monoclinic K$_{2}$Au$_{2}$ICl$_{3}$ [Cm, monoclinic] was studied in DFT-r2SCAN, where its orientationally averaged effective hole mass (harmonic average) equals 2.950 m_0, its G$_{VRH}$ equals 2.77 GPa, its VRH Young's modulus equals 7.45 GPa, its ω$_{max}$(Γ) of the simulation cell equals 333.0 cm-1, its Poisson's ratio (Voigt–Reuss–Hill average) equals 0.347 and its polycrystalline longitudinal sound velocity equals 1.711 km s⁻¹. Within AM05, tetragonal GaAl$_{4}$P$_{5}$ [I$\bar{4}$, tetragonal] is found to have an orientationally averaged effective hole mass (harmonic average) of 0.313 m_0. K2PtSe2 [Cmc21] was studied in DFT (LDA) (remark: doubtful), where its orientationally averaged effective hole mass (harmonic average) equals 2.149 m_0. rhombohedral MgB$_{2}$GeO$_{6}$ [R$\bar{3}$, rhombohedral] was studied in DFT (LDA), where its orientationally averaged effective hole mass (harmonic average) equals 1.418 m_0. tetragonal Cs$_{2}$TeCl$_{4}$I$_{2}$ [I4/mmm, tetragonal] was studied in DFT-r2SCAN, where its orientationally averaged effective hole mass (harmonic average) equals 1.938 m_0 and its ω$_{max}$(Γ) of the simulation cell equals 260.0 cm-1. Within rVV10, InGa₃TeSeS₂ [Cm] (remark: doubtful: the gap is so narrow that the bands may be inverted) is found to have an orientationally averaged effective hole mass (harmonic average) of 0.197 m_0. cubic BaSrSi [F$\bar{4}$3m, cubic] was studied in GLLB-SC (remark: doubtful), where its orientationally averaged effective hole mass (harmonic average) equals 0.765 m_0. Within DFT-PBEsol, hexagonal K$_{4}$Na$_{2}$AsSb [P$\bar{6}$m2, hexagonal] (remark: doubtful: the gap is so narrow that the bands may be inverted) is found to have an orientationally averaged effective hole mass (harmonic average) of 0.600 m_0. Within mBEEF, hexagonal RbScPH [P6$_{3}$mc, hexagonal] (remark: doubtful) is found to have an orientationally averaged effective hole mass (harmonic average) of 2.217 m_0. Within DFT-r2SCAN, monoclinic Ag$_{2}$NaInI$_{4}$ [P2/m, monoclinic] (remark: doubtful) is found to have an orientationally averaged effective hole mass (harmonic average) of 0.449 m_0. tetragonal B$_{2}$NP [P$\bar{4}$m2, tetragonal] ((001)-plane biaxial strain: +1.6%) was studied in GFN1-xTB (tight binding), where its orientationally averaged effective hole mass (harmonic average) equals 0.415 m_0, its energy relative to the unstrained structure equals 6.555 meV/atom and its mean in-plane normal stress in the tension-positive convention equals 7.218 GPa. Within DFT (LDA), Zn2WMoN4 [P-6m2] (remark: doubtful: the gap is so narrow that the bands may be inverted) is found to have an orientationally averaged effective hole mass (harmonic average) of 0.739 m_0.